Calculations on SrIn [Pmma] with r²SCAN yield a product of resistivity and electron mean free path along the least favourable axis of 37.1 ×10⁻¹⁶ Ω m².